Crystal & System & Method & Remark & Result \\
\hline
initially bare Ru(0001), after adsorbing 7.9 I per nm² & reaction I(g) → I(surface), 0.76 nm² cell & rev-vdW-DF2//r2SCAN+rVV10 & r2SCAN+rVV10 missed its lab check & average reaction energy from zero to this coverage -2.78 eV \\
reconstructed α-cristobalite SiO$_{2}$(101) with NH$_{2}$, after replacing 1.2 NH$_{2}$ per nm² by F & reaction NH2(surface) + HF(g) → F(surface) + NH3(g), 1.63 nm² supercell & r2SCAN+rVV10 & not checked against measurements; the surface is metastable, as it has a lower form & average reaction energy from zero to this coverage -0.84 eV; interval-averaged reaction energy (coverage from 0.6/nm² to the current coverage) -0.87 eV \\
pristine p(2×2)-reconstructed Si$_{0.5}$Ge$_{0.5}$(100) slab with tilted dimers after Cl adsorption at 9.8 per nm² & reaction 1/2 Cl2(g) → Cl(surface), 1.23 nm² supercell & rev-vdW-DF2//r2SCAN+rVV10 & r2SCAN+rVV10 missed its lab check on metals; a rebuilt layer, which a real surface needn't reach; one random arrangement of the alloy & average reaction energy from zero to this coverage -2.05 eV; interval-averaged reaction energy (coverage from 8.2/nm² to the current coverage) -1.67 eV \\
Ge(111), each top Ge atom capped by one H, after adsorption of 2.4 HCl nm⁻² & reaction HCl(g) → HCl(surface, split or whole), 1.25 nm² supercell & rev-vdW-DF2//r2SCAN+rVV10 & r2SCAN+rVV10 missed its lab check on metals; a rebuilt layer, which a real surface needn't reach & average reaction energy from zero to this coverage -0.22 eV; interval-averaged reaction energy (coverage from 1.6/nm² to the current coverage) -0.38 eV \\
initially bare Cu2O(111), after adsorbing 4.8 HBr per nm² & reaction HBr(g) → HBr(surface, split or whole), 1.24 nm² cell & HSE06//r2SCAN+rVV10 & not checked against measurements; a rebuilt layer, which a real surface needn't reach & average reaction energy from zero to this coverage -1.77 eV; interval-averaged reaction energy (coverage from 2.4/nm² to the current coverage) -1.61 eV \\
GaAs (110) surface, bare before adsorption, with 11.8 × 10¹⁴ H atoms/cm² adsorbed & reaction 1/2 H2(g) → H(surface), 1.35 nm² supercell & HSE06//r2SCAN+rVV10 & r2SCAN+rVV10 missed its lab check on metals; a rebuilt layer, which a real surface needn't reach & average reaction energy from zero to this coverage -0.01 eV; interval-averaged reaction energy (coverage from 8.9/nm² to the current coverage) 0.41 eV \\
β-Si$_{3}$N$_{4}$(10$\bar{1}$0) with 4.5 NH$_{2}$ and 4.5 NH per nm², after replacing 0.8 NH$_{2}$ per nm² by Br & reaction NH2(surface) + 1/2 Br2(g) → Br(surface) + 1/2 N2(g) + H2(g), 1.32 nm² supercell & RPBE//r2SCAN+rVV10 & not checked against measurements & average reaction energy from zero to this coverage 0.13 eV \\
ZrN (100) surface, bare before adsorption, with 19.1 × 10¹⁴ O atoms/cm² adsorbed & reaction 1/2 O2(g) → O(surface), 0.84 nm² supercell & rev-vdW-DF2//r2SCAN+rVV10 & not checked against measurements; a rebuilt layer, which a real surface needn't reach; the slab may be too thin & average reaction energy from zero to this coverage -3.41 eV; interval-averaged reaction energy (coverage from 14.3/nm² to the current coverage) -2.91 eV \\
GaN(10$\bar{1}$0) with one OH on each top Ga and one H on each top N, after 4.1 OH per nm² are replaced by Cl & reaction OH(surface) + HCl(g) → Cl(surface) + H2O(g), 0.99 nm² supercell & HSE06//r2SCAN+rVV10 & not checked against measurements & average reaction energy from zero to this coverage -0.48 eV; interval-averaged reaction energy (coverage from 2.0/nm² to the current coverage) -0.43 eV \\
initially bare NiSi(010), in the setting Pnma, whose b is the shortest axis, after adsorbing 7.1 O per nm² & reaction 1/2 O2(g) → O(surface), 1.13 nm² cell & RPBE//r2SCAN+rVV10 & not checked against measurements; a rebuilt layer, which a real surface needn't reach; the starting surface has a lower form & average reaction energy from zero to this coverage -3.32 eV; interval-averaged reaction energy (coverage from 3.5/nm² to the current coverage) -3.39 eV \\
TiN (100) surface, bare before adsorption, with 5.6 × 10¹⁴ S atoms/cm² adsorbed & reaction 1/2 S2(g) → S(surface), 0.71 nm² supercell & r2SCAN+rVV10 & not checked against measurements; a rebuilt layer, which a real surface needn't reach & average reaction energy from zero to this coverage -1.50 eV; interval-averaged reaction energy (coverage from 2.8/nm² to the current coverage) -1.43 eV \\
rhodium (111) surface, bare before adsorption, with 4.0 × 10¹⁴ F atoms/cm² adsorbed & reaction F(g) → F(surface), 0.75 nm² supercell & rev-vdW-DF2//r2SCAN+rVV10 & r2SCAN+rVV10 missed its lab check; r2SCAN+rVV10's magnetism here may be an artefact & average reaction energy from zero to this coverage -3.76 eV \\
molybdenum (211) surface, bare before adsorption, with 12.4 × 10¹⁴ S atoms/cm² adsorbed & reaction H2S(g) → S(surface) + H2(g), 0.97 nm² supercell & rev-vdW-DF2//r2SCAN+rVV10 & r2SCAN+rVV10 missed its lab check; a rebuilt layer, which a real surface needn't reach; r2SCAN+rVV10's magnetism here may be an artefact & average reaction energy from zero to this coverage -2.07 eV \\
a-TiO$_{2}$(001) (a = anatase), initially bare, with 5.5 O per nm² each replaced by 2 F & reaction O(surface) + F2(g) → 2 F(surface) + 1/2 O2(g), 1.28 nm² supercell & HSE06//r2SCAN+rVV10 & not checked against measurements; the starting surface has a lower form & average reaction energy from zero to this coverage -5.05 eV \\
otherwise clean (10$\bar{1}$0) surface of wurtzite ZnO at an adsorbed hydrogen coverage of 4.5 atoms nm⁻² & reaction 1/2 H2(g) → H(surface), 1.34 nm² supercell & rev-vdW-DF2//r2SCAN+rVV10 & not checked against measurements & average reaction energy from zero to this coverage -0.30 eV; interval-averaged reaction energy (coverage from 1.5/nm² to the current coverage) -0.32 eV \\
monoclinic WO$_{3}$ with 3.7 S-for-O substitutions per nm² on its originally clean (001) facet & reaction O(surface) + H2S(g) → S(surface) + H2O(g), 1.08 nm² supercell & rev-vdW-DF2//r2SCAN+rVV10 & not checked against measurements & average reaction energy from zero to this coverage 0.09 eV; interval-averaged reaction energy (coverage from 2.8/nm² to the current coverage) 0.09 eV \\
diamond(100)-(2×1), with one H on each dimer atom, after replacing 1.0 H per nm² by Br & reaction H(surface) + 1/2 Br2(g) → Br(surface) + 1/2 H2(g), 1.01 nm² cell & r2SCAN+rVV10 & this method missed its lab check on metals & average reaction energy from zero to this coverage 0.00 eV \\
initially bare 4H-SiC(11-20), after adsorbing 1.9 F per nm² & reaction 1/2 F2(g) → F(surface), 1.07 nm² cell & r2SCAN+rVV10 & this method missed its lab check on metals & average reaction energy from zero to this coverage -4.78 eV \\
initially clean α-Al$_{2}$O$_{3}$(1$\bar{1}$02) after 1:2 replacement of oxygen by fluorine (4.1 O nm⁻² replaced) & reaction O(surface) + 2 HF(g) → 2 F(surface) + H2O(g), 1.22 nm² supercell & HSE06//r2SCAN+rVV10 & not checked against measurements; a rebuilt layer, which a real surface needn't reach & average reaction energy from zero to this coverage -2.09 eV; interval-averaged reaction energy (coverage from 1.6/nm² to the current coverage) -2.14 eV \\
initially bare Si(100), with buckled dimers (p(2×2)), after adsorbing 0.8 S per nm² & reaction 1/2 S2(g) → S(surface), 1.18 nm² cell & RPBE//r2SCAN+rVV10 & r2SCAN+rVV10 missed its lab check on metals & average reaction energy from zero to this coverage -2.05 eV \\
initially unpassivated cubic TaN(100) with oxygen adsorbed to an areal density of 5.2 atoms/nm² & reaction 1/2 O2(g) → O(surface), 0.77 nm² supercell & rev-vdW-DF2//r2SCAN+rVV10 & not checked against measurements; a rebuilt layer, which a real surface needn't reach; the starting surface has a lower form & average reaction energy from zero to this coverage -3.97 eV; interval-averaged reaction energy (coverage from 2.6/nm² to the current coverage) -4.13 eV \\
hydroxylated bixbyite Y$_{2}$O$_{3}$(111) (3.1 bridging OH nm⁻²) after exchange of 1.0 OH nm⁻² for Br & reaction OH(surface) + 1/2 Br2(g) → Br(surface) + 1/2 O2(g) + 1/2 H2(g), 1.94 nm² supercell & RPBE//r2SCAN+rVV10 & not checked against measurements & average reaction energy from zero to this coverage 0.89 eV \\
initially bare Pd(111), after adsorbing 5.1 Br per nm² & reaction HBr(g) → Br(surface) + 1/2 H2(g), 0.79 nm² cell & r2SCAN+rVV10 & this method missed its lab check; its electronic state is in doubt; r2SCAN+rVV10's magnetism here may be an artefact & average reaction energy from zero to this coverage -1.56 eV \\
iridium (100) surface, bare before adsorption, with 10.2 × 10¹⁴ Br atoms/cm² adsorbed & reaction 1/2 Br2(g) → Br(surface), 1.18 nm² supercell & r2SCAN+rVV10 & this method missed its lab check & average reaction energy from zero to this coverage -1.65 eV; interval-averaged reaction energy (coverage from 6.8/nm² to the current coverage) -0.51 eV \\
rearranged bare C54-TiSi$_{2}$(001) carrying 15.3 adsorbed S per nm² & reaction 1/2 S2(g) → S(surface), 1.57 nm² supercell & rev-vdW-DF2//r2SCAN+rVV10 & not checked against measurements; a rebuilt layer, which a real surface needn't reach & average reaction energy from zero to this coverage -2.03 eV; interval-averaged reaction energy (coverage from 11.5/nm² to the current coverage) -1.71 eV \\
initially bare Nb(110), after adsorbing 6.5 H per nm² & reaction H(g) → H(surface), 0.92 nm² cell & rev-vdW-DF2//r2SCAN+rVV10 & r2SCAN+rVV10 missed its lab check & average reaction energy from zero to this coverage -3.39 eV \\
rearranged form of bare monoclinic ZrO2(001), after replacing 2.8 O per nm² by 2 Br each & reaction O(surface) + Br2(g) → 2 Br(surface) + 1/2 O2(g), 1.07 nm² cell & rev-vdW-DF2//r2SCAN+rVV10 & not checked against measurements; a rebuilt layer, which a real surface needn't reach & average reaction energy from zero to this coverage -0.13 eV \\
gold (100) surface, bare before adsorption, with 8.9 × 10¹⁴ Cl atoms/cm² adsorbed & reaction Cl(g) → Cl(surface), 1.34 nm² supercell & RPBE//r2SCAN+rVV10 & r2SCAN+rVV10 missed its lab check; a rebuilt layer, which a real surface needn't reach & average reaction energy from zero to this coverage -1.81 eV \\
aluminum (100) surface, bare before adsorption, with 3.1 × 10¹⁴ S atoms/cm² adsorbed & reaction 1/2 S2(g) → S(surface), 1.27 nm² supercell & RPBE//r2SCAN+rVV10 & r2SCAN+rVV10 missed its lab check; a rebuilt layer, which a real surface needn't reach & average reaction energy from zero to this coverage -2.20 eV; interval-averaged reaction energy (coverage from 0.8/nm² to the current coverage) -2.25 eV \\
initially bare W(100), after adsorbing 5.0 F per nm² & reaction F(g) → F(surface), 0.80 nm² cell & RPBE//r2SCAN+rVV10 & r2SCAN+rVV10 missed its lab check; r2SCAN+rVV10's magnetism here may be an artefact & average reaction energy from zero to this coverage -5.29 eV \\
silver (111) surface, bare before adsorption, with 20.8 × 10¹⁴ H atoms/cm² adsorbed & reaction 1/2 H2(g) → H(surface), 0.86 nm² supercell & r2SCAN+rVV10 & this method missed its lab check; a rebuilt layer, which a real surface needn't reach & average reaction energy from zero to this coverage 0.28 eV; interval-averaged reaction energy (coverage from 13.9/nm² to the current coverage) 0.50 eV \\
hydroxylated, reconstructed tetragonal SrTiO$_{3}$(001) with a SrO termination, twofold Sr-bridging OH and lattice OH, following replacement of 1.7 OH per nm² by F & reaction OH(surface) + 1/2 F2(g) → F(surface) + 1/2 O2(g) + 1/2 H2(g), 1.21 nm² supercell & HSE06//r2SCAN+rVV10 & not checked against measurements & average reaction energy from zero to this coverage -1.10 eV \\